DFT results

amorphous phase of ZrO2, reaction Zr-O + NH3 → Zr-NH2 + H-O of one molecule with one Zr-O bond, at one 2.18 Å bond picked for a low product, with the attacked Zr bonded to 6 O, and the leaving O to 4 Zr at angles of 100°, 103° and 106° to the bond
functional: rev-vdW-DF2 on r2SCAN+rVV10 geometries
remark: barely checked against measurements; a learned potential made the glass; other bonds change too; probably about 0.2 eV too low, to judge by coupled cluster on molecules; the search is unsure in glasses with a metal; the attacked bond doesn't fully break
relative TS energy ΔE_TS (w.r.t. the gas-phase reactant and guest-free glass): 1.69 eV
E_act with respect to the molecule's most favorable state next to the bond: 1.68 eV

W (110), bare, reaction Si(OH)(OtBu)3 → Si(OtBu)3* + OH* (Si(OH)(OtBu)3 = tris(tert-butoxy)(hydroxy)silane), 1.13 nm² cell
functional: r2SCAN+rVV10
remark: this method missed its lab check on barriers; crowded by its periodic images; the saddle may be that of another motion
TS energy relative to separated reactants: -1.96 eV
largest barrier from a minimum on the path itself: 0.17 eV

amorphous Al2O3 with 7.2 OH per nm², reaction Mo(CO)6 → Mo(CO)5* + CO at a full inhibitor layer of HCOOH (bound by HCOOH + OH* → CHO2* + H2O; 4.5 per nm²), 1.11 nm² cell
functional: rev-vdW-DF2//r2SCAN+rVV10
remark: not checked against measurements; from a constrained structure, not a true saddle; one patch of a glass that a learned potential made; the slab has a lower form
TS energy relative to separated reactants: 2.12 eV
activation barrier from the adsorbed state: 2.54 eV

Ru (0001), bare, reaction Mo(cht)(CO)3 → C10H7MoO3* + H* (by C-H scission; Mo(cht)(CO)3 = tricarbonyl(cycloheptatriene)molybdenum), 1.01 nm² cell
functional: optB88-vdW//r2SCAN+rVV10
remark: r2SCAN+rVV10 missed its lab check on barriers
TS energy relative to separated reactants: -3.16 eV

methylated silica glass (SiCOH) with three Si atoms for every two methyl groups (simulation cell Si27C18O45H54), reaction Si-O + H2O → Si-OH + H-O of one molecule with one Si-O bond, mean over 3 typical bonds
functional: PBE0-D3(BJ) on r2SCAN+rVV10 geometries
remark: barely checked against measurements; the glass is a bond-switching model; probably about 0.2 eV too low, to judge by coupled cluster on molecules
relative TS energy ΔE_TS (w.r.t. the gas-phase reactant and guest-free glass): 1.49 eV
E_act with respect to the molecule's most favorable state next to the bond: 1.84 eV

TiN(100) (clean surface), reaction RuO4 → RuO3* + O* at a full inhibitor layer of 1,3-dimethylimidazol-2-ylidene (bound by IMe → C5H7N2* + ½ H2; 3.4 per nm²), less one molecule per cell,, 1.78 nm² cell
functional: optB88-vdW//r2SCAN+rVV10
remark: not checked against measurements; from a constrained structure, not a true saddle; its electronic state is in doubt; other bonds change too
TS energy relative to separated reactants: -7.00 eV
ΔE_TS, inhibited minus uninhibited surface, each at its best site: -0.94 eV

Co (0001), bare, reaction [C2H3O2]* + MoCl5 → Cl* + [C2H3O2]MoCl4* at a full inhibitor layer of acetic acid (bound by AcOH → C2H3O2* + ½ H2; 6.8 per nm²), 1.47 nm² cell
functional: rev-vdW-DF2//r2SCAN+rVV10
remark: not checked against measurements; an unconfirmed saddle
TS energy relative to separated reactants: 0.56 eV

Mo (110), bare, reaction MoCl5 → MoCl4* + Cl* at a full inhibitor layer of (dimethylamino)trimethylsilane (bound by SiMe3(NMe2) → SiC5H14N* + ½ H2; 2.0 per nm²), 1.54 nm² cell
functional: optB88-vdW//r2SCAN+rVV10
remark: not checked against measurements; from a constrained structure, not a true saddle; the inhibitors move aside, over an unknown barrier
TS energy relative to separated reactants: -5.71 eV

a-SiO_x with x = 1.75 (simulation cell: Si40O70), reaction Si-O + HF → Si-F + H-O of one molecule with one Si-O bond, lowest found in a search over such bonds
functional: r2SCAN+rVV10
remark: barely checked against measurements; the glass is a bond-switching model; probably about 0.2 eV too low, to judge by coupled cluster on molecules
relative TS energy ΔE_TS (w.r.t. the gas-phase reactant and guest-free glass): 0.16 eV

Cu (111), bare, reaction [C6H6N]* + HfCp2Cl2 → Cl* + [C6H6N]Hf(C5H5)2Cl (HfCp2Cl2 = dichlorobis(cyclopentadienyl)hafnium) at a full inhibitor layer of aniline (bound by aniline → C6H6N* + ½ H2; 5.4 per nm²), 1.48 nm² cell
functional: optB88-vdW//r2SCAN+rVV10
remark: not checked against measurements; a higher saddle may lie on the way; a surface atom is drawn up, over an unknown barrier; an inhibitor lifts off the surface, over an unknown barrier; an unconfirmed saddle
TS energy relative to separated reactants: 1.05 eV
activation barrier from the adsorbed state: 1.66 eV

α-cristobalite SiO2(101) slab terminated by single silanols at a coverage of 4.9 nm⁻², reaction O-H* + MoO2Cl2 → O-MoO2Cl* + HCl at a full inhibitor layer of (dimethylamino)trimethylsilane (bound by SiMe3(NMe2) + H* → SiC3H9* + C2H7N; 2.5 per nm²), 1.63 nm² cell
functional: rev-vdW-DF2//r2SCAN+rVV10
remark: not checked against measurements
TS energy relative to separated reactants: 0.75 eV
activation barrier from the adsorbed state: 1.05 eV
ΔE_rxn (separated reactants → adsorbed products): 0.30 eV
overall reaction energy, separated reactants to separated products: 0.22 eV

NH2/NH-terminated amorphous Si3N4 (4.3 NH2/nm², 4.3 NH/nm²), reaction [C3H4F3S]* + MoO2Cl2 → Cl* + [C3H4F3S]MoO2Cl at a full inhibitor layer of CF3C2H4SH (bound by CF3C2H4SH + NH2* → C3H4SF3* + NH3; 3.4 per nm²), less one molecule per cell,, 1.16 nm² cell
functional: rev-vdW-DF2//r2SCAN+rVV10
remark: not checked against measurements; a higher saddle may lie on the way; a lower path may exist; an unconfirmed saddle; its edge-sharing tetrahedra may be unusually reactive; one patch of a glass that a learned potential made; the reference layer relaxed to a lower form; the slab has a lower form
TS energy relative to separated reactants: 0.86 eV
activation barrier from the adsorbed state: 1.53 eV

amorphous HfO2 with 6.7 OH/nm², reaction O-[C6H15Si]* + HfCp(NMe2)3 → O-Hf(C5H5)(NMe2)2* + [C6H15Si]NMe2 (HfCp(NMe2)3 = (cyclopentadienyl)tris(dimethylamido)hafnium) at a full inhibitor layer of butyl(dimethylamino)dimethylsilane (bound by SiMe2(nBu)(NMe2) + H* → SiC6H15* + C2H7N; 2.5 per nm²), less one molecule per cell,, 1.19 nm² cell
functional: rev-vdW-DF2//r2SCAN+rVV10
remark: not checked against measurements; from a constrained structure, not a true saddle; one patch of a glass that a learned potential made
TS energy relative to separated reactants: 2.98 eV
activation barrier from the adsorbed state: 3.83 eV

bare alpha-MoO3(010), ligand transfer O* + BBr3 → O-BBr2* + Br*, which hands Br to a top Mo atom (originally bonded to 6 O), 1.29 nm² cell
functional: r2SCAN+rVV10
remark: not checked against measurements; a higher saddle may lie on the way; the saddle covers only a later part of the step; the slab may be too thin
TS energy relative to separated reactants: 0.08 eV